| formula | symmetry | case | theory | remark | result |
|---|---|---|---|---|---|
| clean Si(111) 2×2 adatom reconstruction | - | band of the bend of SiH bonded to three Si (2 modes per cell) at the reacting site after the step AsH3(g) → AsH2* + H* (at an adatom and the nearest rest atom (bare Si and bare Si)), 1.5 nm² cell | r2SCAN+rVV10 | not checked against measurements; the product may have lower forms | infrared intensity (per cell, field normal to the surface) 0.0 km/mol |
| the reaction H2O* → OH* + H* on Ir(111) precovered with 1.9 (Cp) per nm² | - | 1.61 nm² cell | harmonic transition-state theory on r2SCAN+rVV10//rev-vdW-DF2 | the same calculation in rev-vdW-DF2 missed its lab check on clean surfaces' barriers; the layer rearranges into a lower form than its reference; the layer has a lower arrangement that the search missed; counts from the reactant's rearranged layer; the top may be too high, as its layer is in a higher form than the reactant's | log10 of the forward rate constant in s⁻¹ (200 °C) 5.1; log10 of the forward rate constant in s⁻¹ (300 °C) 6.3; log10 of the forward rate constant in s⁻¹ (400 °C) 7.1 |
| amorphous multicomponent oxide with In, Ga and Zn cations in a mole ratio of 4:1:1 | - | In atom (bonded to 6 O; 2.99 Å from the defect) at interstitial H (charge +1; as a hydroxyl; nearest metals In at 2.7 Å, Zn at 2.7 Å, Zn at 2.8 Å, In at 2.8 Å and In at 2.9 Å) | r2SCAN meta-GGA | not checked against measurements; a learned potential made the glass; without the cell's charged background, about 0.2 eV higher per unit of positive charge; with the core hole its sign may differ | initial-state In 1s binding-energy shift (relative to its element's mean in the defect-free film) 0.49 eV; initial-state In 1s binding-energy shift (relative to the same atom without the defect) 0.15 eV |
| GaAlAs<sub>2</sub> (P-4m2) containing 1.4×10²¹ Si atoms/cm³ in place of 6.25% of the As atoms | - | ordered alloy, periodic array of neutral dopants, at the undoped r2SCAN lattice, no spin-orbit coupling | r2SCAN meta-GGA | not checked against measurements | number of free holes per dopant 1 |
| NbFCl<sub>3</sub>⁺ + F + 2e⁻ channel in electron ionization of gaseous NbF<sub>2</sub>Cl<sub>3</sub> | - | - | CCSD(T)//ωB97X-D3(BJ) | not checked against measurements; some of this molecule's thresholds have a large triples correction | thermochemical threshold energy at 0 K 12.64 eV |
| Ag | Fm-3m | Al diffusing by the vacancy mechanism, on Ag's site, paired with a vacancy of Ag | r2SCAN meta-GGA | this method missed its lab check on differences between solutes | activation energy of diffusion with equilibrium vacancies 1.31 eV; activation energy of diffusion at a fixed vacancy concentration 0.47 eV |
| gas-phase dissociative ionization e⁻ + As(NMe2)3 → As(NMe2)2⁺ + NMe2 + 2 e⁻ | - | - | CCSD(T)//ωB97X-D3(BJ) | not checked against measurements | thermochemical threshold energy at 0 K 8.31 eV |
| Ta at the coincidence interface of Ru(0001) with N-terminated WC-type TaN(0001) | - | one solute atom per 1.01 nm², matched at 16:13 surface cells, rotated by 13.9°, TaN strained by 2.2% and 2.2% | r2SCAN meta-GGA | not checked against measurements; an idealized interface, with no sites tried inside the TaN | segregation energy from a substitutional site in bulk Ru (negative if bound) (most stable site) -1.78 eV |
| Pca2₁ ZrO<sub>2</sub> with 6.25% In on cation sites, compensated by vacancies on 1.56% of O sites | - | (001) film at +2% biaxial strain, one quasi-random Zr30In2O63 cell, uniform polarization reversal with the polar and spacer layers swapping roles | r2SCAN+rVV10 | not checked against measurements | energy of the reversed state relative to the start, with the dopants left in place 4.6 meV per formula unit; spontaneous polarization (half the charge switched along c) 42.8 μC/cm² |
| AlN | - | (Hf<sub>Al</sub>–Zn<sub>Al</sub>) defect complex, in its lowest form at each charge | HSE06 hybrid DFT | not checked against measurements | change in formation energy at a hydrostatic volume change of -1.5% (charge +1, Fermi level at the valence band top) 238 meV; change in formation energy at a hydrostatic volume change of +1.5% (charge +1, Fermi level at the valence band top) -233 meV; change in formation energy at -2% biaxial strain in the (001) plane (charge +1, Fermi level at the valence band top) 494 meV; change in formation energy at +2% biaxial strain in the (001) plane (charge +1, Fermi level at the valence band top) -490 meV; change in formation energy at -1% strain under uniaxial stress along [100] in the most favourable orientation (charge +1, Fermi level at the valence band top) 81 meV; change in formation energy at +1% strain under uniaxial stress along [100] in the most favourable orientation (charge +1, Fermi level at the valence band top) -88 meV |
| Sn-doped orthorhombic Pbcn HfO<sub>2</sub> with 6.25% of cation sites doped | - | clamped to the polar phase's (111) plane at +2% biaxial strain, in its own lowest orientation, one quasi-random Hf30Sn2O64 cell | HSE06 on r2SCAN+rVV10 geometries | not checked against measurements | highest filled level relative to the polar Pca21 film's (aligned at the anions) -0.26 eV; lowest empty level relative to the polar Pca21 film's (aligned at the anions) 0.31 eV |
| rutile GeO2 | P42/mnm | N on O's site next to N on O's site, in its lowest form at each charge | DD-r2SCAN | its two charges lie on unlike sites or axes; not checked against measurements | transition level above valence band (+2/0) 1.72 eV; pressure coefficient of the transition level's height above the valence band (+2/0) -22 meV/GPa; pressure coefficient of the transition level's depth below the conduction band (+2/0) 74 meV/GPa |
| anti-aligned MgBr<sub>2</sub>-on-ZrSe<sub>2</sub> bilayer under in-plane interlayer translation from the AbC AcB to the AbC BaC registry | - | sites lettered from the bottom, anions in capitals, strained to a common lattice | DFT-LDA | not checked against measurements | peak interlayer shear stress (out of AbC AcB stacking) 330 MPa |
| baddeleyite-type HfO<sub>2</sub> | - | (In<sub>Hf</sub>–Ta<sub>Hf</sub>) defect complex, charge +1, spin 1/2, about C1 symmetry, nucleus: Hf with 7 O at 2.03 to 2.20 Å, 2.14 Å from the atom with the most spin | PBEsol on HSE06 geometries | the isotropic part lacks core polarization | isotropic ¹⁷⁷Hf hyperfine coupling a -13.0 MHz; axial ¹⁷⁷Hf hyperfine coupling b (A∥ = a + 2b) -0.38 MHz |
| ZnO | - | (Sn<sub>Zn</sub>–H<sub>i</sub>) defect complex, net spin 1 μB at charge +2 and 0 μB at charge +1 | DD-r2SCAN | one charge is never the lowest (negative U); the pair isn't bound at some charges; such values missed their lab check | vertical emission energy if radiative (electron capture at charge +2) 1.07 eV; vertical photoionization energy (electron release from charge +1) 2.87 eV; vertical emission energy if radiative (hole capture at charge +1) 0.48 eV; vertical photoionization energy (hole release from charge +2) 2.28 eV |
| indium zinc oxide (amorphous, 1 In per 2 Zn) | - | Zn atom (neighbours O at 1.93, 1.97, 1.98 and 2.13 Å; nearest metal Zn at 2.78 Å; 2.7 Å from the defect) at interstitial H (charge +1; as a hydroxyl; nearest metals Zn at 2.5 Å, Zn at 2.5 Å, Zn at 2.7 Å, Zn at 2.7 Å and In at 2.8 Å) | LAK on r2SCAN geometries | such values missed their lab check; a learned potential made the glass | quadrupole coupling C_Q of ⁶⁷Zn 23.3 MHz; field-gradient asymmetry η 0.63 |
| ZrN | Fm-3m | under a constant hydrostatic tension of 2 GPa, in tension along [111], other stresses relaxed, stress and strain counted from the hydrostatic state | r2SCAN meta-GGA | not checked against measurements; approximate; only a few wavevectors were tested | true stress at the first instability (by a soft phonon) 56.2 GPa; engineering tensile strain at the first instability 18.5 % |
| gallium zinc oxide (amorphous, 2 Ga per 1 Zn) | - | O atom (bonded to 2 Ga and 2 Zn at 1.91 to 2.10 Å), defect-free, quenched sample 7 | r2SCAN meta-GGA | such values missed their lab check; a learned potential made the glass | quadrupole coupling C_Q of ¹⁷O 3.18 MHz; field-gradient asymmetry η 0.49 |
| bixbyite In2O3 | Ia-3 | Ru on In's site, S6-symmetric In site, charge +2, 3 unpaired electrons, no free-carrier scattering, 1e20 defects/cm³ | HSE06 (partly with r2SCAN force constants) + T-matrix and Boltzmann transport | the same calculation in r2SCAN missed its lab check on dopants that give free carriers; the defect's scattering is probably a little low; leaves out scattering by the defect's spin or reorientation; the change in the bonds probably reaches beyond the atoms calculated | lattice thermal conductivity at 200 K 19.3 W/(m K); lattice thermal conductivity at 400 K 8.71 W/(m K); lattice thermal conductivity at 600 K 5.94 W/(m K) |
| MgZn7Se8 | F-43m | Au on Mg's site, an ordered alloy | r2SCAN with HSE06 band edges | this method missed its lab check | highest stable charge 1 e; lowest stable charge -1 e |
| (0001) face of beta-Si<sub>3</sub>N<sub>4</sub> carrying 6.0 NH<sub>2</sub> and 6.0 NH groups per square nanometer | - | etch step (*N)2SnF2 + HF(g) → (*N)SnF3···*NH (HF adding across the Sn-N back bond; once the site has reacted with 1 HF; Sn in place of the reacting Si atom; the site also has a dative bond to *NH2), 1.50 nm² cell | HSE06-D3(BJ)//r2SCAN+rVV10 | r2SCAN+rVV10 missed its lab check on barriers | activation barrier (from the adsorbed state) 0.50 eV; transition-state energy (relative to the separated reactants) -0.25 eV; reverse barrier 0.46 eV |
| gallium zinc oxide (amorphous, 1 Ga per 1 Zn) | - | Ga atom (bonded to 4 O; 3.61 Å from the defect) at an O vacancy holding one H (charge +1; as H on metal; the missing O was bonded to 2 Ga and 1 Zn; nearest metals Ga at 1.8 Å, Ga at 2.7 Å, Zn at 3.0 Å, Zn at 3.5 Å and Ga at 3.6 Å) | HSE06 on r2SCAN geometries | such values missed their lab check; a learned potential made the glass | quadrupole coupling C_Q of ⁷¹Ga 20.3 MHz |
| the reaction CHCC* → CH* + C2* on N-terminated ε-TaN(10-11) | - | - | harmonic transition-state theory on RPBE//rev-vdW-DF2 | - | log10 of the forward rate constant in s⁻¹ (200 °C) -1.7; log10 of the forward rate constant in s⁻¹ (300 °C) 0.7; log10 of the forward rate constant in s⁻¹ (400 °C) 2.4; log10 of the backward rate constant in s⁻¹ (300 °C, per site at unit coverages) -5.0 |
| amorphous In-Ga-Zn oxide (In:Ga:Zn = 2:3:1) | - | O atom (bonded to 1 In and 2 Ga; 2.65 Å from the defect) at interstitial H (charge -1; as H on metal; nearest metals Ga at 1.5 Å, Ga at 2.4 Å, Ga at 2.8 Å, Ga at 3.1 Å and Ga at 3.3 Å) | r2SCAN meta-GGA | such values missed their lab check; a learned potential made the glass; usually not the lowest form at this charge; includes a lasting rearrangement of the glass | quadrupole coupling C_Q of ¹⁷O 4.76 MHz; field-gradient asymmetry η 0.34 |
| α-cristobalite SiO<sub>2</sub>(101) with 4.9 Q³ silanols/nm² | - | Bi atom (in C6H18BiClSbSi2; bonded to Cl and Sb, and to O of the surface) of the adsorbed product of the step O-BiCl2* + Sb(SiMe3)3 → O-BiCl(Sb(SiMe3)2)* + SiMe3Cl (earlier: BiCl3 binds at O-H and loses Cl as HCl), coverage 0.61 per nm² | HSE06 ΔSCF on r2SCAN+rVV10 geometries | its lab check passed, but had no case like this; its calibration, in a metal, may not carry over; the product may have lower forms; less sure, as electrons probably drifted into a level that the hole pulls down | core-level Bi 4f7/2 binding energy (from the vacuum level of the adsorbate-free surface, calibrated to one measured line) 164.60 eV |
| gas-phase formation of NbH<sub>3</sub>Cl<sub>2</sub> and SiH<sub>3</sub>Cl from NbH<sub>2</sub>Cl<sub>3</sub> and SiH<sub>4</sub> via ligand exchange | - | - | transition-state theory with Eckart tunneling on ωB97M-V//ωB97X-D3(BJ) | not checked against measurements; a lower saddle may exist | log10 of the rate constant in cm³ molecule⁻¹ s⁻¹ (100 °C, high-pressure limit) -24.9; log10 of the rate constant in cm³ molecule⁻¹ s⁻¹ (200 °C, high-pressure limit) -22.6; log10 of the rate constant in cm³ molecule⁻¹ s⁻¹ (300 °C, high-pressure limit) -21.1; log10 of the rate constant in cm³ molecule⁻¹ s⁻¹ (400 °C, high-pressure limit) -20.0 |
| cubic Y2O3 | Ia-3 | Ca on Y's site next to N on O's site, charge +1, spin 1/2, on the Y site with 6 O at a mean 2.28 Å, about C1 symmetry, nucleus: O with 1 N at 1.39 Å, 1 Ca at 2.32 Å and 2 Y at 2.44 to 2.52 Å, 1.39 Å from the atom with the most spin | r2SCAN on HSE06 geometries | in a test radical the isotropic part was over 25% off the all-electron value | isotropic ¹⁷O hyperfine coupling a -35.9 MHz; axial ¹⁷O hyperfine coupling b (A∥ = a + 2b) -36.6 MHz |
| gas-phase reactant complex for MoOCl<sub>4</sub> + SiH<sub>3</sub>OSiOSiH<sub>3</sub> → MoO(SiCl(OSiH<sub>3</sub>)<sub>2</sub>)Cl<sub>3</sub> | - | singlet; second reactant: a molecular model of a twofold Si, which is a silylene; surface modeled: silica | r2SCAN-D4//ωB97X-D3(BJ) | not checked against measurements | enthalpy at 298 K relative to the separated reactants -52.0 kJ/mol |
| ordered AlSb<sub>0.5</sub>As<sub>0.5</sub> | P-4m2 | Cl<sub>As</sub> defect, an ordered alloy | HSE06 hybrid DFT | - | distance from the Cl atom to its nearest neighbour, Al (charge +2) 2.42 Å; displacement of the Cl atom from the lattice site (charge +2) 0.40 Å; distance from the Cl atom to its nearest neighbour, Al (charge 0) 2.36 Å; displacement of the Cl atom from the lattice site (charge 0) 1.12 Å |
| a free-standing (010) film of 6 cation layers cut from polar orthorhombic (Pca21) Hf0.5Zr0.5O2 | - | polar axis c, Hf and Zr in alternate planes, with 3 H2O taken up on each face per 27 Å² cell | r2SCAN+rVV10 | not checked against measurements; some molecules are loosely bound and turn easily; sensitive to the arrangement of H | change from the bulk in the spacing between cation layers 1 and 2 (counted from the face with the higher vacuum level) -1.7 %; change from the bulk in the spacing between cation layers 2 and 3 (counted from the face with the higher vacuum level) 0.0 %; change from the bulk in the spacing between cation layers 3 and 4 (counted from the face with the higher vacuum level) -0.4 %; change from the bulk in the spacing between cation layers 4 and 5 (counted from the face with the higher vacuum level) 0.0 %; change from the bulk in the spacing between cation layers 5 and 6 (counted from the face with the higher vacuum level) -1.7 % |
| amorphous Ga-Zn oxide (Ga:Zn = 5:1) | - | O atom (bonded to 2 Ga and 1 Zn; 2.94 Å from the defect) at an O vacancy (charge +2; the missing O was bonded to 3 Ga; nearest metals Ga at 2.2 Å, Ga at 2.3 Å, Ga at 2.4 Å, Ga at 2.9 Å and Ga at 3.3 Å) | r2SCAN meta-GGA | such values missed their lab check; a learned potential made the glass | quadrupole coupling C_Q of ¹⁷O 5.23 MHz; field-gradient asymmetry η 0.82 |
| 2H-WSe2 (P63/mmc) with Ru on 4.17% of the W sites (6.7×10²⁰ cm⁻³) | - | bulk layered crystal, periodic array of neutral dopants, at the undoped r2SCAN+rVV10 lattice, site symmetry mm2, no spin-orbit coupling | TASK on r2SCAN+rVV10 geometries | not checked against measurements; another form is close in energy, and other methods may prefer it | mean energy of the Ru d level in the conduction band (above the valence band edge) 1.51 eV; bottom of the Ru d level in the conduction band (above the valence band edge) 1.24 eV; top of the Ru d level in the conduction band (above the valence band edge) 1.66 eV; filling of the Ru d level in the conduction band 0.0 %; share on Ru of the Ru d level in the conduction band 34 % |